CaHfAu2Sn4 in P4/mmm was studied in WC, where its near-Fermi-level density of states (DOS, window half-width ≈ 0.2 eV) equals 0.485 states/eV per atom.